Simulation summary

I4/mcm Zr₂Si(001) covered by I4/mcm Hf₂Si(001)
functional: r²SCAN+rVV10
ideal work of separation: 5.03 J/m^2
shortest film–substrate distance: 2.56 Å
CPD: -0.520 eV

Pnma SrNbO3(010) on P6/mmm ZrB2(11-20), fit 2
functional: r²SCAN+rVV10
ideal work of separation: 2.87 J/m^2
shortest film–substrate distance: 2.09 Å
CPD: -2.06 eV